Simulation summary

According to DFT-HSE06, the Ta_Hf–Hᵢ center in baddeleyite-type hafnium oxide (charge +1, spin 1/2, about C1 symmetry, nucleus: Hf with 7 O at 2.04 to 2.24 Å, 3.37 Å from the atom with the most spin) (remark: hardly checked against measurements for such a metal; this charge is never the stable one; the isotropic part lacks core polarization) has a ¹⁷⁷Hf A-tensor eigenvalue of smallest magnitude of 22.1 MHz, a ¹⁷⁷Hf A-tensor eigenvalue of intermediate magnitude of 23.4 MHz and a ¹⁷⁷Hf HFC principal value A_ii (greatest in magnitude) of 23.9 MHz.